Computed values

compound  functional  remark  result
2L-FePS3  r²SCAN+rVV10  -  interfacial normal stiffness 57.3 GPa/nm; shear stiffness per unit area 13.2 GPa/nm; vertical distance between the layers' facing surface atoms 3.268 Å
Mo2B (101) contact on rhombohedral MoS2 (0001)  r²SCAN+rVV10 with HSE06 band edges  this method failed a lab check: a barrier's change between two metals on one substrate  electron Schottky barrier 0.52 eV; hole Schottky barrier 0.89 eV
Ni3Ta/Al2O3 interface  r2SCAN meta-GGA  a learned potential made the glass  electrode work function (WF) after interface cleavage 4.376 eV; unrelaxed work of separation 1.814 J/m2
Pnma CaZrO3(100) on monolayer MoS2  r²SCAN+rVV10  an idealized interface; this method failed its lab check  frozen-ion inverse interfacial capacitance 7.4 m²/F; clamped-ion EOT penalty 2.5 Å
Ni3Se2 (01-12) on top of SrBiO3 (010)  r²SCAN+rVV10  -  smallest cross-interface atomic separation 1.82 Å; interface dipole 0.19 eV
Zn (0001) contact on NiF2 (110)  r²SCAN+rVV10 with HSE06 band edges  this method failed a lab check: a barrier's change between two metals on one substrate  electron Schottky barrier 2.05 eV; hole Schottky barrier 3.94 eV
F-43m CdS(110) on I-42d AgInSe2(110)  r²SCAN+rVV10  not checked against measurements  ΔE_v (CdS relative to AgInSe2) -0.95 eV; ΔE_c (CdS relative to AgInSe2) 0.22 eV
YSb/GaN (000-1) interface  r²SCAN with HSE06 band edges  this method failed its lab check  electron Schottky barrier 0.38 eV; hole Schottky barrier 2.77 eV
LuS (100) on top of Li3N (10-10)  r²SCAN+rVV10  this method failed a lab check: work of separation  ideal work of separation 1.26 J/m2
YSe (100) on top of Ti2GaC (0001)  r²SCAN+rVV10  -  ideal work of separation 2.19 J/m2; smallest cross-interface atomic separation 2.61 Å; ΔΦ (YSe relative to Ti2GaC) -2.10 eV
monolayer ZrS3 on Cu(111)  r²SCAN+rVV10  the sheet didn't stay whole  unrelaxed work of separation W_sep 1.932 J/m2; interfacial separation d_int 2.186 Å; WF of the contact 4.886 eV; change in E_vac after adding the 2D layer -0.026 eV
C49-TiSi2/AlGaN2 (0001) interface  r2SCAN meta-GGA  -  specific interfacial energy 0.66 J/m2
Pb/ZnSe (110) interface  r2SCAN meta-GGA  -  specific interfacial energy 0.30 J/m2
Tl (0001) on top of Fe3O4 (111)  r²SCAN+rVV10  -  ideal work of separation 1.14 J/m2; smallest cross-interface atomic separation 2.49 Å; ΔΦ (Tl relative to Fe3O4) -1.39 eV
I4/mmm Gd2BiO2(103) on P-1 Mg2V2O7(001)  r²SCAN+rVV10 with HSE06 band edges  this method failed a lab check: a barrier's change between two metals on one substrate; 4f levels left out  electron Schottky barrier 0.39 eV; hole Schottky barrier 3.83 eV
Nb5Se4 (100) on top of ScNi2 (110)  r²SCAN+rVV10  -  ideal work of separation 1.56 J/m2; smallest cross-interface atomic separation 2.40 Å; ΔΦ (Nb5Se4 relative to ScNi2) 0.03 eV
LaNi2 (111) contact on MoSe2 (0001)  r²SCAN+rVV10 with HSE06 band edges  this method failed a lab check: a barrier's change between two metals on one substrate  electron Schottky barrier 0.54 eV; hole Schottky barrier 0.86 eV
Nb3In/AlGaN2 (0001) interface  r2SCAN meta-GGA  -  specific interfacial energy 0.19 J/m2
I4/mmm In(101) on P63/mmc Hf(0001)  r²SCAN+rVV10  -  ideal work of separation 2.74 J/m2; smallest cross-interface atomic separation 3.08 Å; ΔΦ (In relative to Hf) -0.67 eV
Mo in Au  r2SCAN meta-GGA  -  stacking-fault energy slope 3.223 mJ/m² per at.%; SFE of the solute-free matrix 32.428 mJ/m²; lattice volume expansion per solute atom 0.105 Å³
ML WSe2/Y (0001)  r²SCAN+rVV10  -  unrelaxed work of separation W_sep 1.924 J/m2; interfacial separation d_int 2.417 Å; WF of the contact 3.341 eV; change in E_vac after adding the 2D layer 1.077 eV
VPt on 6H-SiC(000-1)  r2SCAN meta-GGA  -  specific interfacial energy 1.30 J/m2
ErSb (100) contact on Mg2SiO4 (100)  r²SCAN+rVV10 with HSE06 band edges  this method failed a lab check: a barrier's change between two metals on one substrate; 4f levels left out  electron Schottky barrier 2.59 eV; hole Schottky barrier 4.19 eV
Er3Si5 on Si(111), with segregated Ti  r2SCAN meta-GGA  -  specific interfacial energy 0.24 J/m2